According to Boltzmann equation in r²SCAN+rVV10, with Zn's mass set to 9, ZnBeSe2 in P-4m2, no. 115 (temperature: 300, mass of: Zn, mass: 9.0) has a directionally averaged κ_L at 300 K from the r2SCAN phonon BTE with one element's mass altered of 50.29 W/(m·K), a phonon thermal conductivity κ_ph in the highest-κ direction at 300 K, from the Boltzmann equation with r2SCAN and a modified mass for one element of 52.83 W/(m·K), a r2SCAN BTE phonon thermal conductivity κ_ph in the direction of poorest heat conduction at 300 K, with one element assigned a different mass of 45.20 W/(m·K), a lattice thermal conductivity anisotropy κ_max/κ_min at 300 K with one element's mass changed (BTE, r2SCAN) of 1.17, a r2SCAN BTE isotope-pure κ_ph at T = 300 K, averaged over directions, with one element assigned a different mass of 67.84 W/(m·K) and a mean relative phonon linewidth at 300 K (BTE, r2SCAN, one element's mass changed) of 0.40 %.

At the DD-RSH-CAM with spin-orbit coupling level, Bi4As4O11S in Pc, no. 7 shows a calculated energy band gap of 3.2 eV.

According to r2SCAN meta-GGA, the (11-20) facet of Pb6SiO8 in P6_3mc, no. 186 has a surface energy γ of 0.2 J/m².

According to r²SCAN+rVV10, Ag2Ru3Te6S in Pmn2_1, no. 31 has a crystallographic density D_x of 8.25 g/cm3, a formation energy ΔE_cp relative to the most competing phases of 110 meV per atom, a cohesive energy of 3.97 eV/atom and an electronic density of states at the Fermi level N(E_F) of 0.05 per eV per atom.

At the Eliashberg theory (on r²SCAN's linear response, with PBEsol's spin-orbit correction) level, W5SiB2 in I4/mcm, no. 140 (spin-orbit: if heavy) shows a superconducting critical temperature T_c from the isotropic Eliashberg equations of 6.1 K, an anisotropic Migdal–Eliashberg critical temperature T_c (r²SCAN, SOC-corrected where applicable) of 6.2 K, a λ_e-ph of 0.75, a r2SCAN logarithmically averaged phonon energy ħω_log, with the spin-orbit coupling correction if any of 17.9 meV, a γ (r2SCAN, with SOC correction if any) of 15.07 mJ/(mol K²) and a clean-limit London penetration depth (r2SCAN, with any spin-orbit correction) of 58 nm. In the lab, it shows a superconducting temperature of 5.8 K (Mo5SiB2 type (T2), polycrystal, SQUID magnetic susceptibility).

According to r2SCAN meta-GGA, barium trisulfide in P-42_1m, no. 113 has an elastic shear modulus of 23 GPa and a modulus of elasticity of 58 GPa.

According to r²SCAN+rVV10, beta-sodium vanadium trioxide in Pnma, no. 62 has a net magnetic moment μ of 0.0 μ_B/atom.

According to r²SCAN+U, Bi2MnTiO6 in Pm, no. 6 has a heat of formation of -2.1 eV/atom.